Computed values

With DFT (PBEsol), we obtain for trigonal ordered Ga0.375Al0.625N in P3m1 (ordered P3m1 structure with 12% unlike-atom pairs) an E_f of -1.18 eV atom⁻¹.